Simulation summary

The reaction H2O(g) → OH* + H* (dissociative adsorption; OH goes to the In atom and H to the P atom) at two bonded surface atoms (bare In and bare P) on clean (110) surface of InP (simulation cell of area 1.47 nm²) was studied in r²SCAN+rVV10 (remark: this method missed its lab check on barriers), where its intrinsic activation energy (adsorbed state to transition state) equals 1.42 eV, its transition state energy ETS referenced to the non-interacting reactants equals 0.43 eV and its Ea,rev from an intermediate equals 0.16 eV.
The reaction H2O(g) + Cl* → OH* + HCl(g) (exchange with a surface group; the molecule's H atom bonds to the surface group's Cl atom, and the rest of the molecule stays on the surface) at a surface Ga atom on GaN(0001) with H background coverage around the reaction site (H on 3 of every 4 surface atoms, including a neighbouring Ga, 1.05 nm² slab cell) was studied in r²SCAN+rVV10 (remark: not checked against measurements; no saddle was found), where its ΔE‡ (from the adsorbed state) equals 2.47 eV.
The reaction C2H5* + H* → C2H6(g) (recombinative desorption) at two bonded surface atoms (Al-C2H5 and N-H) on otherwise clean AlN(11-20) surface (simulation cell of area 1.07 nm²) was studied in r²SCAN+rVV10 (remark: this method missed its lab check on barriers), where its reaction barrier equals 1.53 eV.
Within HSE06-D3(BJ)//r²SCAN+rVV10, the reaction N-H* + BCl3 → N-BCl2* + HCl (first ligand exchange) on α-cristobalite SiO2(101) with 4.9 NH2 per nm² (1.63 nm² cell) (remark: r2SCAN+rVV10 missed its lab check on barriers; the surface is metastable, as it has a lower form) is found to have an intrinsic activation energy (adsorbed state to transition state) of 0.69 eV, a transition state energy ETS referenced to the non-interacting reactants of -1.03 eV, a reverse barrier height measured from the adsorbed product state of 0.20 eV and an overall energy barrier including desorption (largest rise from any state to a subsequent one) of 1.06 eV.
Within HSE06-D3(BJ)//r²SCAN+rVV10, the reaction O-H* + TiI4 → O-TiI3* + HI (first ligand exchange) on hydroxylated (001) surface of anatase TiO2, bearing 4.7 terminal OH groups per square nanometre (surface supercell of 1.28 nm²) (remark: r2SCAN+rVV10 missed its lab check on barriers; a lower path may exist; the saddle may be that of another motion) is found to have an activation barrier from an intermediate of 1.26 eV, a relative energy of the transition state (zero = separated reactants) of -0.73 eV, an Ea,rev (from an intermediate) of 1.46 eV and an overall energy barrier including desorption (largest rise from any state to a later one) of 1.71 eV.
The etch step (*N)2(*NH)SiF + FNO(g) → (*N)2SiF2 + *NH(NO) (FNO breaking the Si-N back bond (to *NH)) on β-Si3N4(0001) with 6.0 F and 6.0 NH per nm² (1.50 nm² cell) was studied in HSE06-D3(BJ)//r²SCAN+rVV10 with a CCSD(T) cluster correction (remark: r2SCAN+rVV10 missed its lab check on barriers; a lower path may exist), where its barrier height ΔE‡ above the adsorbed pre-reaction complex equals 1.47 eV, its transition state energy ETS referenced to the free reactants equals 1.20 eV, its activation energy of the reverse reaction equals 0.40 eV and its overall activation energy (maximum energy increase from any state to any subsequent state) equals 1.47 eV.
Within HSE06-D3(BJ)//r²SCAN+rVV10, the reaction Si(SiH3)4(g) → Si(SiH3)3* + SiH3* (dissociative adsorption) at two bonded surface atoms (bare Ge and bare Ge) on otherwise hydrogen-terminated Ge(110) surface (surface supercell of 1.36 nm²) (remark: r2SCAN+rVV10 missed its lab check on barriers) is found to have a ΔE‡ (from the adsorbed state) of 0.98 eV, a relative energy of the transition state (zero = separated reactants) of 0.13 eV, a reverse reaction barrier of 2.34 eV and an overall activation energy, largest rise from any state to a later one of 0.98 eV.
Within rev-vdW-DF2//r²SCAN+rVV10, the reaction OMe* + H* → MeOH (ligand's removal by adsorbed hydrogen; following MeOH → OMe* + H*) on bare Ta(110) (1.23 nm² cell) (remark: not checked against measurements) is found to have an activation energy barrier (Ea) of 2.45 eV, a reverse reaction barrier relative to the adsorbed product state of 0.07 eV and an overall energy barrier including desorption (largest rise from any state to a later one) of 3.27 eV.
The etch step COF2(g) → COF (on 1 Ga and 1 O) + F (on 2 Zn), with the surface's O-Ga and In-O formed (COF2 breaking its C-F bond) on adsorbate-free amorphous InGaZnO4 (in-plane cell area of 1.16 nm²) was studied in HSE06-D3(BJ)//r²SCAN+rVV10 (remark: not checked against measurements; a higher saddle may lie on the way; one patch of a glass that a learned potential made; the path starts from an adduct; the saddle covers only a later part of the step), where its barrier height ΔE‡ above the adsorbed pre-reaction complex equals 0.31 eV, its transition state energy ETS referenced to the free reactants equals -0.96 eV and its overall activation energy (maximum energy increase from any state to any subsequent state) equals 0.31 eV.
The etch step Cl2(g) → Cl (on a further Si) + Cl (on a further Si), with the surface's Si-Si and Si-Si parted, and Si-F formed (the first reaction of Cl2 near the Si-Si back bond of (*Si)SiF3; once the site has reacted with 2 F2) on Si(111) with a monolayer of F (one on each outermost Si atom) (in-plane cell area of 1.15 nm²) was studied in rev-vdW-DF2//r²SCAN+rVV10 (remark: r2SCAN+rVV10 missed its lab check on barriers; an adsorbed atom starts beneath the surface; another bond may react more easily), where its barrier height ΔE‡ above the adsorbed pre-reaction complex equals 0.93 eV, its transition state energy ETS referenced to the free reactants equals 0.75 eV and its overall activation energy (maximum energy increase from any state to any subsequent state) equals 0.93 eV.
Within rev-vdW-DF2//r²SCAN+rVV10, the reaction B2H6 → H* + B2H5* (dissociative adsorption) on bare Al(111) (1.10 nm² cell) (remark: r2SCAN+rVV10 missed its lab check on barriers) is found to have a ΔE‡ (from the adsorbed state) of 1.06 eV, a relative energy of the transition state (zero = separated reactants) of 0.84 eV, a reverse reaction barrier of 0.30 eV and an overall activation energy, largest rise from any state to a later one of 1.06 eV.
Within r²SCAN+rVV10, the reaction Ga(CH3)3(g) + NH2* → NH(Ga(CH3)2)* + CH4(g) (exchange with a surface group; the two bonds swap partners) at a surface In atom on otherwise clean InN(10-10) surface (H* on an N next to the site, 1.61 nm² cell) (remark: not checked against measurements; a barrierless path may exist; a higher saddle may lie on the way; a lower path may exist; the surface rearranged as it relaxed) is found to have a ΔE‡ (from the adsorbed state) of 2.38 eV, a relative energy of the transition state (zero = separated reactants) of 0.36 eV and a reverse reaction barrier relative to the adsorbed product state of 1.62 eV.
The etch step Cl2(g) → Cl (on a further Ge) + Cl (on a further Si), with the surface's Si-Ge parted (the first reaction of Cl2 near the Si-Ge dimer bond of (*Ge)2(*GeH)SiH) on H-terminated Si0.5Ge0.5(100)-(2×1) surface with one H per dimer atom (near the site: one Ge atom starts bonded to H at 1.54, Si at 2.40, Si at 2.41, Si at 2.44 Å, 1.22 nm² cell) was studied in RPBE//r²SCAN+rVV10 (remark: r2SCAN+rVV10 missed its lab check on barriers; another bond may react more easily; one random arrangement of the alloy), where its barrier height measured from the adsorbed state equals 0.34 eV, its apparent activation barrier relative to the separated reactants equals 0.43 eV, its Ea,rev equals 2.84 eV and its overall energy barrier (largest energy rise from any state to any later state) equals 0.43 eV.
Within r²SCAN+rVV10, the ligand transfer O* + BBr3 → O-BBr2* + Br*, which hands Br to a top Mg atom (originally bonded to 5 O) on bare MgO(100) (1.41 nm² cell) (remark: not checked against measurements; the ligand ends on another atom; the saddle may be that of another motion) is found to have a barrier height measured from the adsorbed state of 0.76 eV, an apparent activation barrier relative to the separated reactants of -1.62 eV and an Ea,rev of 0.08 eV.
Within ωB97M-V//r²SCAN+rVV10, the ligand transfer F* + AlCl(CH3)2 → CH3* + AlFCl(CH3), which hands CH3 to a top Hf atom (originally bonded to 6 F; already with 2 CH3 in place of as many F) on HfF4(100) slab (cell area 1.52 nm²) (remark: r2SCAN+rVV10 missed its lab check on barriers; a lower path may exist; the barrier may be largely the molecule's release from another site) is found to have a barrier height measured from the adsorbed state of 2.13 eV and an apparent activation barrier relative to the separated reactants of 0.53 eV.
The reaction SbH3(g) → SbH2* + H* (dissociative adsorption; SbH2 goes to the In atom and H to the As atom) at two bonded surface atoms (bare In and bare As) on bare InAs(110) surface (surface supercell of 1.57 nm²) was studied in r²SCAN+rVV10 (remark: this method missed its lab check on barriers), where its ΔE‡ (from the adsorbed state) equals 1.03 eV, its relative energy of the transition state (zero = separated reactants) equals 0.42 eV and its reverse reaction barrier equals 1.01 eV.